Simulation summary

Compound; Space group; Case; Method; Remark; Result; expt.
AgTeF₆; Fm3̄m, cubic; -; PET-MAD-S 1.6 (machine-learned potential); -; volume per atom 20.1 Å3/atom; -
intermetallic CoCu₃Al₆; P3m1, trigonal; -; WC; -; calculated bandgap energy 0.00 eV; -
intermetallic AgAl; Fd3̄m, cubic; (001)-oriented surface, 6.0 Å thin film; MS-PBEl; doubtful; DOS within ~0.2 eV of EF 0.337 states/eV per atom; -
LaPdSn; P-62m; (10-10) surface, 19.7 Å film; HISS; doubtful: it includes the strain energy of another functional's geometry; surface formation energy 1.14 J m-2; -
intermetallic Ag₅Cu₂; R3̄m, rhombohedral; (112̄0)-oriented surface, 4.2 Å thin film; AM05; -; work function Φ 4.10 eV; -
intermetallic TiW₄; I4/m, tetragonal; -; PET-MAD-S 1.6 (machine-learned potential); -; bulk modulus 209 GPa; -
CsMnInCl₆ (cesium manganese indium chloride); P312, trigonal; -; optB88-vdW; -; maximum local spin moment 4.606 μ_B; -
BaAu₄As₂ (barium gold arsenide); C2/m, monoclinic; (010)-oriented surface, 13.2 Å thin film; HSE; -; calculated smallest direct gap 0.169 eV; -
Y4CoGa3; Pmm2; -; r²SCAN; -; DOS within ~0.4 eV of EF 0.878 states/eV per atom; -
LaNiAs2; P4/nmm; (100) surface, 9.9 Å film; HSE12; -; DOS within ~0.2 eV of EF 0.341 states/eV per atom; -
nickel monosilicide; Pmmn, orthorhombic; -; LDA; doubtful: it includes the strain energy of another functional's geometry; ΔEf -0.57 eV per atom; NiSi (Pnma): formation enthalpy -89.6 kJ/mol, or -0.464 eV/atom (298 K)
CaNi₄O₈ (calcium nickel oxide); R3̄m, rhombohedral; Cl substitutional on O (site 1 of 2), 1 in every 16 substituted; r²SCAN; -; "unit-cell edge length a 5.703 Å; cell parameter along the c axis 16.60 Å; ⟨dNN⟩ (dopant site, 3-fold coordination) 2.488 Å; relative change in mean atomic volume 0.651 %"; -